At the r2SCAN level, Mg5PdAu2In2 in P4/mbm shows an interband ε2 (3 eV) of 5.1 and an interband ε2 (5 eV) of 2.4.